{"compound": "YRh2In2", "space_group": "P21/m", "method": "r²SCAN", "ε′(633 nm)": -2.4, "ε″(633 nm)": 16}
{"compound": "Cu₄Sb", "space_group": "I4/m", "method": "r²SCAN", "lightness (L*)": 85, "color coordinate a*": -1, "b*": 5, "CIELAB chroma C*": 6}
{"compound": "Au₆NiBa₂Ge", "space_group": "R3̄m", "method": "r²SCAN", "Fermi-level density of states g(EF) in the presence of SOC [per eV per atom]": 0.38}
{"compound": "PbSnTe2", "space_group": "R-3m", "method": "GW (G0W0 from r2SCAN)", "calculated E_gap [eV]": 0.68}
{"compound": "Y5In4Ga", "space_group": "P4/mmm", "method": "r²SCAN", "4d-projected electron count per Y site in the occupied bands": 2.1, "EF-referenced center of mass of the occupied Y 4d partial DOS [eV]": -2.09, "5s-projected electron count per In site in the occupied bands": 1.2, "EF-referenced center of mass of the occupied In 5s partial DOS [eV]": -5.94, "5p-projected electron count per In site in the occupied bands": 2.2, "EF-referenced center of mass of the occupied In 5p partial DOS [eV]": -2.27}
{"compound": "Ir₅Y₂P₂", "space_group": "P4/mmm", "method": "r²SCAN", "remark": "metallic, and in good metals electrons carry most of the heat", "Pugh ratio (K/G)": 1.70, "longitudinal wave speed cL [km s⁻¹]": 5.12, "shear sound velocity [km s⁻¹]": 2.94, "average sound velocity [km s⁻¹]": 3.26, "Debye temperature θD [K]": 385, "amorphous limit of the lattice thermal conductivity [W/mK]": 0.96}
{"compound": "PdNbP", "space_group": "Pnma", "method": "r²SCAN", "⟨V_Bader⟩(Nb) [Å³]": 13.9, "⟨V_Bader⟩(Pd) [Å³]": 15.2, "⟨V_Bader⟩(P) [Å³]": 15.2}
{"compound": "PuMnCl₆", "space_group": "C2/m", "method": "r2SCAN+U+rVV10", "centre of gravity of the occupied Cl 3p states with respect to the top of the valence band [eV]": -2.20}
{"compound": "Ni₃Ta₂Si", "space_group": "P6₃/mmc", "method": "r²SCAN", "(ρλ)_max (worst transport axis) [×10⁻¹⁶ Ω m²]": 19.7, "charge-current spin polarization Pj [%]": 13}
{"compound": "AuAgCu", "space_group": "C2/m", "method": "r²SCAN", "Cu–Cu nearest-neighbor distance [Å]": 2.55, "Cu–Au nearest-neighbor distance [Å]": 2.66, "Cu–Ag nearest-neighbor distance [Å]": 2.73}
{"compound": "silicon diselenide", "space_group": "I4̄2d", "method": "r2SCAN+rVV10 shifted to the HSE06 gap", "zero-frequency electronic refractive index": 2.50, "high-frequency dielectric constant ε∞": 6.24, "refractive index at 589 nm": 2.64, "birefringence Δn at long wavelengths": 0.085, "birefringence Δn at 589 nm": 0.084, "reciprocal dispersive power": 14}
{"compound": "SrSn4", "space_group": "Cmcm", "method": "r²SCAN", "interband imaginary permittivity ε″ at 0.5 eV": 138, "interband imaginary permittivity ε″ at 0.75 eV": 79, "interband imaginary permittivity ε″ at 1 eV": 54, "interband imaginary permittivity ε″ at 1.25 eV": 41, "interband imaginary permittivity ε″ at 1.5 eV": 31, "interband imaginary permittivity ε″ at 2 eV": 19}
{"compound": "Sn₂Sc₅Ge₂", "space_group": "Cmce", "method": "r²SCAN", "Bader partial charge averaged over Sc sites [e]": 1.49, "Bader partial charge averaged over Sn sites [e]": -1.76, "Bader partial charge averaged over Ge sites [e]": -1.96}
{"compound": "Zn₂SrRb₂Se₄", "space_group": "C2/m", "method": "r2SCAN+rVV10", "electron effective mass along the b axis [m_0]": 0.21, "electron effective mass along an axis tilted 10 degrees from [101̄] [m_0]": 0.27, "electron effective mass along an axis tilted 28 degrees from [101] [m_0]": 0.29}
{"compound": "Hf₆N₅", "space_group": "C2/m", "method": "r²SCAN", "5d-projected electron count per Hf site in the occupied bands": 2.6, "EF-referenced center of mass of the occupied Hf 5d partial DOS [eV]": -3.98, "2p-projected electron count per N site in the occupied bands": 4.1, "EF-referenced center of mass of the occupied N 2p partial DOS [eV]": -5.88}
{"compound": "inverse trirutile MoCr₂O₆", "method": "r2SCAN+U", "3d-projected electron count per Cr site in the occupied bands": 4.0, "centre of gravity of the occupied Cr 3d states with respect to the top of the valence band [eV]": -2.45, "4d-projected electron count per Mo site in the occupied bands": 3.3, "centre of gravity of the occupied Mo 4d states with respect to the top of the valence band [eV]": -5.33, "2p-projected electron count per O site in the occupied bands": 4.9, "centre of gravity of the occupied O 2p states with respect to the top of the valence band [eV]": -3.73}
{"compound": "Co₆ScGe₆", "space_group": "Imm2", "method": "r²SCAN", "ΔHf [eV per atom]": -0.21}
{"compound": "Bi₂YbO₄I", "space_group": "P4/mmm", "method": "r²SCAN", "in-plane (ab) hole effective mass [m_0]": 0.50}
{"compound": "Zn₂ZrSc", "space_group": "P4/mmm", "method": "r²SCAN", "interband imaginary permittivity ε″ at 0.5 eV": 18, "interband imaginary permittivity ε″ at 0.75 eV": 19, "interband imaginary permittivity ε″ at 1 eV": 21, "interband imaginary permittivity ε″ at 1.25 eV": 23, "interband imaginary permittivity ε″ at 1.5 eV": 24, "interband imaginary permittivity ε″ at 2 eV": 22}
{"compound": "In5S8", "space_group": "F-43m", "method": "r²SCAN", "normalized volume derivative of the magnetic moment, (V/M)(dM/dV)": -0.05, "bulk modulus (K) [GPa]": 51.9}
{"compound": "Mg₂PSe", "space_group": "Cm", "method": "r²SCAN", "P–P nearest-neighbor distance [Å]": 2.30, "Mg–P nearest-neighbor distance [Å]": 2.46, "Mg–Se nearest-neighbor distance [Å]": 2.59}
{"compound": "LaCuO3", "space_group": "P21/c", "method": "r²SCAN", "5d-projected electron count per La site in the occupied bands": 1.1, "centre of gravity of the occupied La 5d states with respect to the top of the valence band [eV]": -2.67, "4f-projected electron count per La site in the occupied bands": 0.2, "centre of gravity of the occupied La 4f states with respect to the top of the valence band [eV]": -1.68, "3d-projected electron count per Cu site in the occupied bands": 9.0, "centre of gravity of the occupied Cu 3d states with respect to the top of the valence band [eV]": -2.96}
{"compound": "MnFr₂H₅", "space_group": "I4mm", "method": "r²SCAN", "highest spin moment in any atom-centred sphere [μ_B]": 2.83}
{"compound": "Ga₂RaPo₄", "space_group": "I422", "method": "r2SCAN+rVV10", "in-plane (ab) electron effective mass [m_0]": 0.21, "me* along c [m_0]": 0.23}